We ran G0W0@r2SCAN on pyrite-type GeN2 (Pa-3) and found that its theoretical band gap by G0W0 is 4.05 eV.
When Ga3SiCN3 (Pmn21) (against: CdTe) is calculated with G0W0@r2SCAN, the theoretical band gap by G0W0 is 3.76 eV.
When AgLiSiF6 (P-31c) is calculated with G0W0@r2SCAN, the theoretical band gap by G0W0 is 7.70 eV.
When GaN is calculated with G0W0@r2SCAN, the theoretical band gap by G0W0 is 3.51 eV. In experiments on it, the band gap is 3.4 eV (hexagonal).
When CaCrO4 (I41/amd) is calculated with G0W0@r2SCAN, the theoretical band gap by G0W0 is 4.73 eV.
When TaAlO4 (C2/m) is calculated with G0W0@r2SCAN, the theoretical band gap by G0W0 is 6.76 eV.
We ran G0W0@r2SCAN on BaSi6N8 (Imm2) and found that its theoretical band gap by G0W0 is 5.23 eV.
We ran G0W0@r2SCAN on Zn2CdMgSe4 (I-42m) and found that its theoretical band gap by G0W0 is 2.82 eV.
When Tl3LiO2 (C2/m) is calculated with G0W0@r2SCAN, the theoretical band gap by G0W0 is 1.43 eV.
We ran G0W0@r2SCAN on C6Te2F12 (P21/c) and found that its theoretical band gap by G0W0 is 4.83 eV.
When SiSe2 (Fdd2) is calculated with G0W0@r2SCAN, the theoretical band gap by G0W0 is 3.83 eV. When SiSe2 (phase not stated) is measured, the band gap is 2.4 eV.
When Ca2GeO4 (Pbam) is calculated with G0W0@r2SCAN, the theoretical band gap by G0W0 is 5.35 eV.
We ran G0W0@r2SCAN on Ba2GeSi3O10 (P21) and found that its theoretical band gap by G0W0 is 7.54 eV.
When cubic Sc2O3 is calculated with G0W0@r2SCAN, the theoretical band gap by G0W0 is 6.48 eV. In experiments on Sc2O3 (Ia-3), the band gap is 6.0 eV (cubic).
We ran G0W0@r2SCAN on spinel Ga2ZnO4 and found that its theoretical band gap by G0W0 is 5.06 eV.
When Zr3GeO8 (I-42m) is calculated with G0W0@r2SCAN, the theoretical band gap by G0W0 is 6.15 eV.
When CaY2O4 (Fd-3m) is calculated with G0W0@r2SCAN, the theoretical band gap by G0W0 is 6.51 eV.
We ran G0W0@r2SCAN on Ga(SH)S (Pna21) and found that its theoretical band gap by G0W0 is 4.38 eV.
We ran G0W0@r2SCAN on HfNa2Si2O7 (P-1) (atoms: as cut) and found that its theoretical band gap by G0W0 is 7.92 eV.
When HoCl2F (C2/c) is calculated with G0W0@r2SCAN (remark: 4f levels left out), the theoretical band gap by G0W0 is 8.06 eV.
We ran G0W0@r2SCAN on Bi2SeS2 (R-3m) and found that its theoretical band gap by G0W0 is 1.35 eV.
When SnAlAgTe4 (I-4) is calculated with G0W0@r2SCAN, the theoretical band gap by G0W0 is 1.41 eV.
When Ta4Bi5NaO18 (Cm) is calculated with G0W0@r2SCAN, the theoretical band gap by G0W0 is 4.56 eV.
When ZnCa2Ge2O7 (P-421m) is calculated with G0W0@r2SCAN, the theoretical band gap by G0W0 is 5.97 eV.
When PbCaSr (Pnma) is calculated with G0W0@r2SCAN, the theoretical band gap by G0W0 is 0.72 eV.
We ran G0W0@r2SCAN on α-WO3 (P4/nmm) and found that its theoretical band gap by G0W0 is 1.73 eV. As measured, WO3 (P21/c) has a band gap of 2.7 eV (indirect).
When Nb3SeI3Cl4 (P3m1) is calculated with G0W0@r2SCAN, the theoretical band gap by G0W0 is 1.59 eV.
We ran G0W0@r2SCAN on AlGa2AsSe3 (Cm) and found that its theoretical band gap by G0W0 is 1.77 eV.
When alpha-AlO2H (atoms: as cut) is calculated with G0W0@r2SCAN, the theoretical band gap by G0W0 is 9.30 eV.
When cotunnite (PbCl2) (Pnma) is calculated with G0W0@r2SCAN, the theoretical band gap by G0W0 is 5.65 eV. When it is measured, the band gap is 4.86 eV (orthorhombic, 5 K, from n=1 and n=2 excitons, assumed hydrogenic, exciton series).
When Sr3BO3As (P63/mmc) is calculated with G0W0@r2SCAN, the theoretical band gap by G0W0 is 3.45 eV.
When BiO2 (C2/c) is calculated with G0W0@r2SCAN, the theoretical band gap by G0W0 is 2.15 eV. Experiment gives it an optical gap of 2.0 eV (monoclinic, powder, UV-Vis diffuse reflectance).